Computed values

When La,H-codoped polar orthorhombic HfO₂ (Pca2₁) with La on 3.12% of cation sites and H on 1.56% of anion sites (cell and ions relaxed to zero stress, single Hf₃₁LaO₆₃H SQS cell) is calculated with r2SCAN+rVV10 (remark: not checked against measurements), the Hill bulk modulus is 221 GPa and the Hill shear modulus is 116 GPa.
When a Zn atom (bonded to 4 O; 3.93 Å from the defect) at an O vacancy (charge +2; the missing O was bonded to 1 Ga and 2 Zn; nearest metals Ga at 2.3 Å, Zn at 2.4 Å, Zn at 2.9 Å, Ga at 2.9 Å and Ga at 3.1 Å) in amorphous Ga-Zn oxide (Ga:Zn = 1:1) is calculated with r²SCAN (remark: not checked against measurements; a learned potential made the glass; without the cell's charged background, about 0.2 eV higher per unit of positive charge; with the core hole its sign may differ), the initial-state Zn 1s binding-energy shift (relative to its element's mean in the defect-free film) is 0.27 eV and the initial-state Zn 1s binding-energy shift (relative to the same atom without the defect) is 0.84 eV.
We ran r²SCAN on Ru-for-Al substitution at the NiAl(110)‖w-AlN(0001̄) (N-terminated) coincidence interface (substitution at the most compressed Al site, coverage one solute per 0.93 nm², 8 and 11 surface cells matched, relative rotation 12.4°, AlN strained 3.7% and -2.7%) (remark: not checked against measurements; an idealized interface, with no sites tried inside the AlN) and found that its segregation energy from a substitutional site in bulk NiAl (negative if bound) is 0.41 eV.
We ran ωB97X-D3(BJ) on Ta(N(CH₃)₂)5 + H → Ta(CH₃NCH₂)(N(CH₃)₂)4 + H₂ (gas-phase abstraction) and found that its activation entropy at 298 K and 1 bar (from separated reactants, doublet path) is -89.6 J/(mol K) and its zero-point contribution to the activation enthalpy (from separated reactants, doublet path) is -5.8 kJ/mol.
We ran PBEsol ΔSCF on HSE06 geometries on a Ge atom (bonded to 1 F at 1.73 Å, 2 O at 1.75 Å and 1 Ge at 2.43 Å; bonded to the added F; 0.9 Å into the amorphous GeO2 from the interface) at a Ge dangling bond (backed by two O and one Ge) with added F (charge 0; 1.7 Å into the amorphous GeO2 from the interface) in a stack of GeO2 on Ge(001) (model 2) (remark: atoms' shifts narrowly missed their lab check; one small model of the interface; includes this model's interface dipole) and found that its core-level Ge 2p binding-energy shift (relative to the mean line inside the Ge without the defect) is 1.08 eV, its initial-state part of the Ge 2p shift (relative to the mean line inside the Ge without the defect) is -0.11 eV and its final-state (screening) part of the Ge 2p shift (relative to the mean line inside the Ge without the defect) is 1.19 eV.
We ran HSE on the complex formed by a boron dopant on an aluminum site and a magnesium dopant on an aluminum site in wurtzite AlN [P6₃mc] (charge 0, spin 1/2, about Cs symmetry, nucleus: Mg with 4 N at 2.02 to 2.12 Å, part of the defect, 3.08 Å from the atom with the most spin) (remark: the isotropic part lacks core polarization) and found that its principal ²⁵Mg hyperfine value (smallest in size) is 0.07 MHz, its principal ²⁵Mg hyperfine value (middle in size) is 0.16 MHz and its principal ²⁵Mg hyperfine value (largest in size) is -0.23 MHz.
We ran r²SCAN on a Ga atom (bonded to 6 O; to 5 O without the defect; 3.96 Å from the defect) at interstitial H (charge -1; as H on metal; nearest metals Ga at 1.6 Å, Ga at 2.3 Å, Ga at 2.6 Å, Ga at 3.0 Å and Ga at 3.2 Å) in Ga-Zn-O in the amorphous phase (Ga:Zn at. ratio 5:1) (remark: such values missed their lab check; a learned potential made the glass; usually not the lowest form at this charge) and found that its quadrupole coupling C_Q of ⁷¹Ga is -18.2 MHz and its field-gradient asymmetry η is 0.42.
We ran r2SCAN+rVV10 on initially clean Ru(101̄0) after adsorption of 6.5 N atoms per nm² (0.92 nm² supercell) (remark: r2SCAN+rVV10's magnetism here may be an artefact) and found that its number of broken back bonds in the cell is 0.
We ran r2SCAN-D4//rev-vdW-DF2 on the sublimation 1/2 In2(C12H26N2O2)2(Me)2(s) → InC13H29N2O2(g) (C12H26N2O2 has SMILES CN(C)CCN(CC(C)(C)[O-])CC(C)(C)[O-]) (molecular solid, space group: P21/c, formula units per primitive cell: 2, packing: hypothetical, from the Al analog) (remark: the same calculation in rev-vdW-DF2 missed its lab check on differences between like compounds) and found that its static sublimation energy (no vibrations) is 147.4 kJ/mol and its sublimation enthalpy at 298 K (estimated as the static energy minus 2RT) is 142.5 kJ/mol.
We ran HSE06-D3(BJ)//r2SCAN+rVV10 on the reaction O-AlMeCl* + H2O2 → O-AlCl(OMe)* + H2O (oxidant's insertion; following O-H* + AlMe2Cl → O-AlMeCl* + CH4; the grafted Al is bonded to one O and one OH of the surface) on α-cristobalite SiO₂(101) surface with 4.9 single silanol groups/nm² (cell area 1.63 nm²) (remark: not checked against measurements; a higher saddle may lie on the way) and found that its activation barrier (from the adsorbed state) is 1.66 eV, its transition-state energy (relative to the separated reactants) is 0.81 eV and its reverse barrier (from the adsorbed products) is 5.10 eV.
We ran HSE06 (partly with r2SCAN force constants) + T-matrix and Boltzmann transport on a cerium dopant on an indium site in ZnInGaO₄ [R3m] (ordered approximant, +1 charged defect, excl. free-carrier scattering, directional avg.) (remark: the same calculation in r2SCAN missed its lab check on dopants that give free carriers; the defect's scattering is probably a little low; the real, disordered material conducts heat much less well) and found that its lattice thermal conductivity at 300 K (1e17 defects/cm³) is 24.6 W/(m K), its lattice thermal conductivity at 300 K (1e18 defects/cm³) is 24.6 W/(m K), its lattice thermal conductivity at 300 K (1e19 defects/cm³) is 24.4 W/(m K), its lattice thermal conductivity at 300 K (1e20 defects/cm³) is 22.6 W/(m K) and its lattice thermal conductivity at 300 K (1e21 defects/cm³) is 16.2 W/(m K).
We ran a mean-field microkinetic model on optB88-vdW//rev-vdW-DF2 (worse than guessing on published processes) on thermal atomic layer deposition of Rh on Rh(211) from Rh(acac)(CO)₂ and HCOOH, with the metal precursor dosed first (doses: 10 Pa for 2 s then 100 Pa for 10 s, with 5 s purges, acac: acetylacetonate) (remark: this model missed its lab check; every site acts as a step edge in the model; the precursor already loosens a ligand as it lands; the model has no sink for the precursor's carbon, so any that stays limits growth; self-limited growth, with solid C favoured; not yet steady) and found that its net Rh growth per cycle (200 °C) is 2.4 atoms/nm².
We ran HSE on a cadmium dopant on a hafnium site in monoclinic HfO₂ [P2₁/c] (charge -1, spin 1/2, about C1 symmetry, nucleus: O with 3 Hf at 2.13 to 2.20 Å and 1 Cd at 2.35 Å, 2.67 Å from the atom with the most spin) (remark: this charge is never the stable one) and found that its net p spin on the atom (in its PAW sphere) is 0.027 electrons.
We ran GGA-PBEsol on Ca-doped m-HfO₂ (P21/c), 6.25 cat% Ca, with 3.12% compensating O vacancies (lattice-matched to the polar phase's (001) plane under -2% biaxial strain, own minimum-energy orientation, cation disorder from a single Hf₃₀Ca₂O₆₂ SQS) (remark: not checked against measurements) and found that its energy relative to the polar Pca21 film is -25.6 meV per formula unit.
We ran ωB97M-V without VV10//ωB97X-D3(BJ) on gaseous PtMe3(NH2) (name: amidotrimethylplatinum) and found that its dipole moment is 0.08 D.
When a free-standing (001) film of 6 cation layers cut from polar orthorhombic (Pca21) ZrO2 (polar axis c, 1×2 cell, with 2 × (OH⁻ added on the positive face and H⁺ added on the negative face), doped with 2 Sc for Zr and 1 O vacancy per 53 Å² cell, dopants in the middle layers) is calculated with PBEsol on r2SCAN+rVV10 geometries (remark: not checked against measurements; the doped film is only metastable; includes a lasting rearrangement of the host; includes a rearrangement of a face), the solution energy (taking up bixbyite Sc2O3 and giving off monoclinic ZrO2) is 0.128 eV per Sc.
When one NH3 molecule in amorphous As2Se3 is calculated with transition-state theory on r2SCAN on r2SCAN+rVV10 geometries (remark: not checked against measurements; a learned potential made the glass; uncertain by an order of magnitude or more; a real film may be far more permeable; in some cells one of the path's saddles is unconfirmed, so the barrier may be too low, or a lower path may be missing), the log10 of the permeability in mol/(m s Pa) (dilute gas, 200 °C, median over 5 cells) is -22.8 and the log10 of the permeability in mol/(m s Pa) (dilute gas, 400 °C, median over 5 cells) is -20.4.
We ran ωB97M-V/SMD//B3LYP-D4 on the second transition state in the aqueous cleavage of the W-N bond of WO2(OH)-NHWO2OH (a cluster model of the oxidised surface of a nitride of W) by F⁻ (3 further explicit waters, etchant at 1 mol/L, a path on which the metal first binds the new group; at this point: W-N breaks) and found that its intrinsic atomic orbital charge on the central W is 2.12 e and its intrinsic atomic orbital charge on the leaving N is -0.95 e.
When the complex formed by a carbon dopant on an oxygen site and a nitrogen dopant on an oxygen site in ordered Hf₀.₅Zr₀.₅O₂ [Pc] (polar orthorhombic phase, Hf and Zr in alternate (001) planes, charge +3, at a 4-fold site of O and a 3-fold site of O, C1 symmetry, local vibrational mode: the highest of 3, shared by the defect's C and N) is calculated with PBEsol at r2SCAN's lattice (remark: its lab check passed, but had no case like this; the structure may be metastable in r2SCAN), the harmonic wavenumber is 1387 cm-1.
When an O atom (bonded to 2 Si at 1.64 to 1.65 Å with an angle of 163°; 3.8 Å from the defect's centre; 2.4 Å into the amorphous SiO2 from the other interface) at interstitial H (charge +1; 5.4 Å into the amorphous SiO2 from the interface) in a stack of SiO₂/Si(001) (model 2) is calculated with PBEsol ΔSCF on HSE06 geometries (remark: atoms' shifts narrowly missed their lab check; one small model of the interface), the core-level O 1s binding-energy shift (relative to the same atom without the defect) is 0.59 eV, the initial-state part of the O 1s shift (relative to the same atom without the defect) is 0.61 eV and the final-state (screening) part of the O 1s shift (relative to the same atom without the defect) is -0.02 eV.
When an O atom (bonded to 3 Ga; 2.75 Å from the defect) at interstitial H (charge +1; as a hydroxyl; nearest metals Ga at 2.4 Å, Ga at 2.4 Å, Ga at 2.5 Å, Ga at 2.5 Å and Ga at 2.6 Å) in amorphous-phase Ga₂O₃ is calculated with r²SCAN (remark: not checked against measurements; a learned potential made the glass; without the cell's charged background, about 0.2 eV higher per unit of positive charge; with the core hole its sign may differ), the initial-state O 1s binding-energy shift (relative to its element's mean in the defect-free film) is 0.04 eV and the initial-state O 1s binding-energy shift (relative to the same atom without the defect) is 0.21 eV.
When heavily doped InGaZnO₄ (R3m) in which 1.4×10²¹ scandium atoms per cm³ replace 11.1% of the indium atoms (non-SOC calculation, crystal with distinct Ga and Zn layers, ordered array of charge-neutral dopants, undoped lattice constants from r2SCAN) is calculated with HSE06 on r2SCAN geometries (remark: this method missed its lab check), the calculated change in the band gap on doping (between the host-like band edges) is 0.124 eV.
We ran GGA-PBEsol on the complex formed by the nitrogen interstitial and an aluminum vacancy in Al₃Ti [I4/mmm] (V_Al on the 2b site, D0₂₂ type) (remark: not checked against measurements) and found that its formation energy relative to that of N's most stable site (extreme Al-rich limit, where a native defect costs no energy) is 1.75 eV, its formation energy relative to that of N's most stable site (extreme Ti-rich limit, where a native defect costs no energy) is 1.13 eV and its formation energy relative to that of N's most stable site (chemical potentials midway between their two extremes) is 1.44 eV.
We ran rev-vdW-DF2 on the reaction 5 Mo((CH3)3CN)2(N(CH3)2)2(g) + 3 SiH4(g) → Mo5Si3(s) + 10 CH3C(CH2)CH3(g) + 20 HCN(g) + 31 H2(g) (remark: this method missed its lab check, putting depositions too far uphill) and found that its electronic reaction energy is 40.90 eV, its reaction free energy with each gas at 1 bar (200 °C) is -2.25 eV, its reaction free energy with each gas at 1 bar (300 °C) is -9.67 eV and its reaction free energy with each gas at 1 bar (400 °C) is -17.16 eV.
We ran ωB97M-V//ωB97X-D3(BJ) on the gas-phase dissociation ZrCl4(NCMe)⁻ (rearranged) → ZrCl3(NCMe) + Cl⁻ (NCMe: acetonitrile) (remark: not checked against measurements; the ion may have a lower form) and found that its dissociation energy at 0 K is 2.35 eV.
When the complex formed by a calcium dopant on an aluminum site and the copper interstitial in alpha-Al₂O₃ (charge -1, spin 1/2, about C3 symmetry, nucleus: Ca with 9 O at 2.04 to 2.80 Å, part of the defect, 2.7 Å from the atom with the most spin) is calculated with r2SCAN on HSE06 geometries (remark: this charge is never the stable one), the quadrupole coupling eQVzz/h of ⁴³Ca is -8.76 MHz and the net spin on the atom (in its Voronoi cell) is 0.000 electrons.
When heavily doped GaSb (F-43m) with 3.12% substitution of Ga by Ca ([Ca] = 5.5×10²⁰ cm⁻³) (neutral dopant superlattice, lattice fixed at the undoped r2SCAN+rVV10 value, 3m site, without SOC) is calculated with TASK on r2SCAN geometries (remark: not checked against measurements; another form is close in energy, and other methods may prefer it), the dopant scattering potential for holes (rms matrix element times cell volume, between states 0.52 Å⁻¹ apart and 0.30 eV from the band edge) is 95 eV Å³.
We ran B3LYP-D4/C-PCM on the fourth transition state in the aqueous cleavage of the Si-O bond of SiF3-OSn(OH)3 (a cluster model of a silicate of Sn) by OH⁻ (3 further explicit waters, etchant at 1 mol/L, associative path; at this point: H transfer) and found that its Si-O distance (bond to the leaving group) is 1.842 Å and its magnitude of the imaginary frequency is 503 cm-1.
When SiH₂I₂ adsorbate on RhSi(011) in the MnP structure type (axis setting b < a < c), Si-terminated and precovered with 12.6 Si atoms per nm² (supercell area of 1.58 nm²) is calculated with optB88-vdW//rev-vdW-DF2 (remark: the same calculation in rev-vdW-DF2 missed its lab check on clean surfaces; an adsorbed state may be short-lived; it may split as it lands; the search may have missed a lower arrangement of the layer; it binds differently on the clean surface), the change in adsorption energy from the clean surface (positive if weaker) is 0.08 eV.
We ran ωB97X-D3(BJ) on the homogeneous gas-phase protolytic reaction between BCl₃ and CH₃CH₂OH producing BCl₂OCH₂CH₃ and HCl and found that its activation entropy at 298 K and 1 bar (from separated reactants, singlet path) is -159.6 J/(mol K) and its zero-point contribution to the activation enthalpy (from separated reactants, singlet path) is -6.2 kJ/mol.
We ran r²SCAN on an O atom (bonded to 2 Ga and 2 Zn; to 1 Ga and 2 Zn without the defect; 3.30 Å from the defect) at an O vacancy (charge 0; the missing O was bonded to 3 Ga; nearest metals Ga at 1.3 Å, Ga at 1.8 Å, Ga at 2.9 Å, Zn at 3.4 Å and Ga at 3.5 Å) in amorphous Ga-Zn oxide (Ga:Zn = 2:1) (remark: such values missed their lab check; a learned potential made the glass; includes a lasting rearrangement of the glass; the sign means little, as η is near 1) and found that its quadrupole coupling C_Q of ¹⁷O is 1.60 MHz and its field-gradient asymmetry η is 0.95.
When the reaction AlH3(N(CH3)3)* → AlH2(N(CH3)3)* + H* on Al-terminated RuAl(100) precovered with 7.4 CO per nm² (supercell area of 1.07 nm²) is calculated with harmonic transition-state theory on r2SCAN+rVV10//rev-vdW-DF2 (remark: the same calculation in rev-vdW-DF2 missed its lab check on clean surfaces' barriers; may be too fast, as any rise to the separated fragments isn't counted), the log10 of the forward rate constant in s⁻¹ (200 °C) is 1.8, the log10 of the forward rate constant in s⁻¹ (300 °C) is 3.8, the log10 of the forward rate constant in s⁻¹ (400 °C) is 5.3 and the log10 of the reaction probability per collision from the gas (300 °C, if the layer doesn't block it) is 0.0.